{"compound": "non-crystalline InGaZnO4", "system": "H atom (of a hydroxyl; nearest O at 0.981 and 1.92 Å; its O has In at 2.19 Å (which has 6 O), In at 2.27 Å (5 O)) at interstitial H (charge -1; as a hydroxyl; nearest metals Ga at 2.4 Å, In at 2.5 Å, In at 2.7 Å, In at 2.9 Å and In at 3.1 Å)", "method": "LAK on r2SCAN geometries", "remark": "such values missed their lab check, which had only other elements; a learned potential made the glass; metals trap two of the electrons, and in HSE06 such forms are almost never as stable as charge +1; includes a lasting rearrangement of the glass", "²H quadrupole coupling constant C_Q [MHz]": 0.245, "electric field gradient asymmetry parameter": 0.05}
{"compound": "Cl atom transfer from adsorbed SiCl3N(CH3)2 to the Si-terminated (112) surface of tetragonal WSi2, leaving SiCl2N(CH3)2*", "method": "harmonic transition-state theory on rev-vdW-DF2", "remark": "this method missed its lab check on barriers", "lg(k_fwd/s⁻¹) at 200 °C": 5.7, "lg(k_fwd/s⁻¹) at 300 °C": 6.9, "lg(k_fwd/s⁻¹) at 400 °C": 7.7, "lg(k_rev/s⁻¹) at 300 °C, site-normalised, unit coverages": -6.0, "log₁₀ of the surface reaction probability per collision from the gas phase at 300 °C": -3.7}
{"compound": "amorphous Ga-Zn-O with Ga:Zn = 1:5", "system": "Zn atom (bonded to 4 O at 1.91 to 2.02 Å) (the highest in coupling of 3 such), sample 1, generated by quenching, no defect introduced", "method": "r2SCAN with semicore states", "remark": "such values missed their lab check; a learned potential made the glass", "⁶⁷Zn quadrupole coupling constant (C_Q) [MHz]": 24.9}
{"compound": "N2H4 adsorbed on the Ru(10-11) surface", "method": "optB88-vdW//rev-vdW-DF2", "remark": "the same calculation in rev-vdW-DF2 missed its lab check", "E_ads (negative if bound) [eV]": -1.80, "formation energy with NH3(g) and H2(g) as reference states [eV]": 0.09}